First-principles data

Calculations on the S-B pair ($\mathrm{S_{C}}$–$\mathrm{B_{C}}$) in 4H-carborundum (P6$_{3}$mc, #186) (4H polytype, charge 0, spin 1/2, on the hexagonal site of C and the quasi-cubic site of C, about C1 symmetry, nucleus: C with 4 Si at 1.84 to 1.90 Å, 1.84 Å from the atom with the most spin) with r²SCAN on HSE06 geometries (remark: probably depends on the cell's size) yield a local spin population from Voronoi analysis of 0.026 electrons.
Calculations on a vanadium atom occupying a Hf lattice site in baddeleyite-type hafnium(IV) oxide (charge -2, spin 3/2, about C1 symmetry, nucleus: Hf with 7 O at 2.01 to 2.27 Å, 3.11 Å from the atom with the most spin) with HSE yield a local spin population from Voronoi analysis of 0.004 electrons and an integrated d spin density inside the atomic PAW sphere of 0.003 electrons.